At the AM05 level, Zn substituting for Ni (11-fold site) in CaNi6As4 (P-6m2) (1 in 18) (remark: doubtful: it includes the strain energy of another functional's geometry) shows a substitution energy of 0.79 eV.
According to r2SCAN+D3(BJ), a neutral Cl vacancy in Zr2Br5Cl (No. 38) (32-atom cell) has a calculated gap between filled and empty levels of 0.000 eV.
At the HSE level, RaPo (No. 225) shows a calculated band gap of 2.19 eV.
According to SevenNet-0 (machine-learned potential), a neutral Ga vacancy in LaZn2GaGe (No. 129) (40-atom cell, from the pure elements) has a defect formation energy of 0.97 eV.